At the r²SCAN+rVV10 level, Ge0.45Te0.37Sb0.18 glass (remark: a learned potential made the glass; this method failed its lab check; its conductivities tend to be low) shows a Allen-Feldman thermal conductivity (100 K) of 0.153 W/(m K), a Allen-Feldman thermal conductivity (150 K) of 0.160 W/(m K), a Allen-Feldman thermal conductivity (200 K) of 0.163 W/(m K), a Allen-Feldman thermal conductivity (250 K) of 0.165 W/(m K), a Allen-Feldman thermal conductivity (400 K) of 0.166 W/(m K) and a Allen-Feldman thermal conductivity (500 K) of 0.167 W/(m K). At the r²SCAN+rVV10 level, Al0.47Hf0.2Zr0.19Si0.14O1.77 glass (remark: a learned potential made the glass; this method failed its lab check; its conductivities tend to be low) shows a Allen-Feldman thermal conductivity (600 K) of 1.13 W/(m K). At the r²SCAN+rVV10 level, amorphous Ge18Sb6Se76 (remark: a learned potential made the glass; this method failed its lab check; its conductivities tend to be low) shows a Allen-Feldman thermal conductivity (600 K) of 0.140 W/(m K). According to r²SCAN+rVV10, Se0.81In0.19 glass (remark: a learned potential made the glass; this method failed its lab check; its conductivities tend to be low) has a Allen-Feldman thermal conductivity (600 K) of 0.156 W/(m K).